First-principles data

crystal & space group & system & experiment & functional & remark & result \\
\hline
L11 NiCu & - & (10-10)-oriented surface, 5.0 Å thick film & - & GGA-PBEsol & - & mean distance to the nearest neighbour 2.407 Å; distance between the film's outermost nuclei 4.207 Å; shortest distance between two atoms 2.357 Å \\
ordered SnS0.5Se0.5 & R-3m, No. 166 & neutral Sn vacancy (next to 6 Se), 32 atoms per supercell, pure elements as reference & - & SCAN & doubtful: it includes the strain energy of another functional's geometry & formation energy 0.34 eV \\
VSe (vanadium monoselenide) & P6_3/mmc, No. 194 & (11-20)-oriented surface, 5.5 Å thick film & - & GGA-PBEsol & not the ground state & net magnetic moment 0.28 μB/atom \\
Cs2Hg2Sb2SeS5 & Cm, No. 8 & - & - & DFT-LDA & - & mean electron effective mass 0.25 m_e \\
Co3RhAl4 intermetallic & Im-3m, No. 229 & substitutional In impurity at the Al site, 1/16 substitution & - & PW91 & doubtful & density of states within about 0.4 eV of the Fermi level 0.453 states/eV per atom \\
hafnium tantalum carbide Hf2TaC3 & Immm, No. 71 & - & - & rev-vdW-DF2 & - & volume 11.9 Å³/atom \\
Ni2Cu3 intermetallic & C2/m, No. 12 & - & - & SevenNet-l3i5 (machine-learned potential) & - & shear modulus (Hill average) 55.77 GPa; Young's modulus (Hill average) 149.8 GPa; Poisson's ratio (Hill average) 0.343; longitudinal speed of sound in a polycrystal 5.083 km/s; transverse speed of sound in a polycrystal 2.483 km/s; elastic Debye temperature 369.9 K \\
CuRu3 intermetallic & Pm-3m, No. 221 & - & - & r²SCAN & - & density of states within about 0.4 eV of the Fermi level 0.970 states/eV per atom; spin polarisation near the Fermi level 3.48 %; largest spin moment on one atom 0.942 μB \\
ordered W0.6Mo0.4 & Fmmm, No. 69 & (010)-oriented surface, 4.4 Å thick film & - & GGA-PBEsol & - & mean distance to the nearest neighbour 2.565 Å; distance between the film's outermost nuclei 2.055 Å; shortest distance between two atoms 2.547 Å \\
magnesium nickel hydride MgNiH2 & P4/mmm, No. 123 & at a (001) biaxial strain of +1%, indices referred to the ordered structure's axes & - & GGA-PBEsol & - & lattice constant a 3.285 Å; lattice constant c 3.123 Å \\
ordered Mg0.6Zn0.4O & R-3m, No. 166 & neutral Zn-on-Mg antisite defect (site 1 of 2), 40 atoms per supercell, pure elements as reference & - & MACE-MPA-0 (machine-learned potential) & - & formation energy 2.80 eV \\
ordered Si2.5Ge0.5C2 & Imm2, No. 44 & substitutional B impurity at the C site (site 1 of 2), with 12.5% boron & - & r²SCAN & - & density of states within about 0.4 eV of the Fermi level 0.035 states/eV per atom \\
antifluorite sodium selenide & Fm-3m, No. 225 & (110)-oriented surface, 19.4 Å thick film & - & HSE06@PBE & - & computed band gap 2.75 eV \\
Ti4NbRuC3N3 & Pm, No. 6 & - & - & GGA-PBEsol & - & formation energy -1.02 eV/atom \\
Ta2C (tantalum hemicarbide) & - & (10-10)-oriented film, ~8 Å thick, outermost Ta replaced by V & - & GGA-PBE & - & density of states within about 0.2 eV of the Fermi level 0.690 states/eV per atom; spin polarisation near the Fermi level 21.53 %; largest spin moment on one atom 1.278 μB \\
HfSSe & Pm, No. 6 & neutral Se vacancy (site 4 of 4), 24 atoms per supercell, pure elements as reference & - & PBE+D3(BJ) & doubtful & formation energy 3.72 eV \\
ordered InP0.5As0.5 & P3m1, No. 156 & - & - & r²SCAN & - & volume 27.1 Å³/atom \\
ordered Sn0.25Si0.75C & P3m1, No. 156 & substitutional N impurity at the C site (site 3 of 4), with 25% nitrogen & - & GGA-PBEsol & - & lattice constant a 3.228 Å; lattice constant c 10.27 Å; mean distance from the doped site to its 4 nearest neighbours 1.903 Å; change in volume per atom -0.970 % \\
cobalt nickel silicide CoNi2Si6 & P-3m1, No. 164 & (11-20)-oriented surface, 5.6 Å thick film & - & PET-OMat-S (machine-learned potential) & - & surface energy 1.44 J/m2 \\
WSTe & P3m1, No. 156 & substitutional As impurity at the Te site (site 1 of 4), 1/12 substitution & - & PET-OMAD-S (machine-learned potential) & doubtful: it includes the strain energy of another functional's geometry & substitution energy -0.15 eV \\
tantalum tungsten titanium silicide Ta2WTiSi4 & Pmm2, No. 25 & neutral Ta vacancy (next to 6 Si, 2 Ta and 4 W), 32 atoms per supercell, pure elements as reference & - & r²SCAN+rVV10 & doubtful: it includes the strain energy of another functional's geometry & formation energy 2.33 eV \\
TaWMo & Fmm2 & - & - & PET-OMat-S (machine-learned potential) & - & volume 16.6 Å³/atom \\
corundum-type In2O3 & R-3c & (0001) surface, 9.8 Å film & bulk In2O3 (corundum type, R-3c): band gap 3.0 eV (approximate) & GGA-PBE & - & computed band gap 1.37 eV \\
ordered CdS0.5Se0.5 & R-3m, No. 166 & - & - & PBE+rVV10L & - & density of states within about 0.4 eV of the Fermi level 0.119 states/eV per atom \\